First-principles data

MgZn5O6 in P31m
functional: PBE+D3
CBM effective mass: 0.19 m_0

2H-AlN (11-20), film 9.4 angstroms in thickness
functional: HSE06@PBE
E_vac − E_VBM: 6.77 eV
lab value: AlN (P63mc): ionisation energy 9.5 eV (air-exposed epitaxial film, unchanged after sputter and anneal, synchrotron ARUPS)

Se7 Te1 W4 in P3m1
functional: PBE+D3(BJ)
lattice constant a: 3.303 angstrom
c-axis lattice parameter: 25.79 angstrom

Al2 As1 Bi1 (11-20) in R3m, film 8.4 angstroms in thickness
functional: MACE-MPA-0 (machine-learned potential)
γ_surf: 0.38 J m-2